We ran r2SCAN on HSE06 geometries on osmium substituting for hafnium in baddeleyite-type HfO2 (charge +3, spin 1/2, about C1 symmetry, nucleus: O with 1 Os at 1.83 Å and 2 Hf at 2.27 to 2.28 Å, 1.83 Å from the atom with the most spin) and found that its oxygen-17 quadrupole coupling constant (QCC) is 5.92 MHz and its site spin magnetisation (Voronoi-cell integration) is 0.044 electrons.